First-principles data

Task: estimate the r²SCAN+rVV10 result for ordered Ba0.8Sr0.2Te in R-3m, no. 166.
Answer: average second-order on-site IFC of Ba atoms 61 N/m, average second-order on-site IFC of Sr atoms 55 N/m and average second-order on-site IFC of Te atoms 57 N/m

Task: estimate the r²SCAN+rVV10 result for ordered AuTe0.5S0.5 in Cm, no. 8.
Answer: average second-order on-site IFC of Au atoms 138 N/m, average second-order on-site IFC of Te atoms 151 N/m and average second-order on-site IFC of S atoms 141 N/m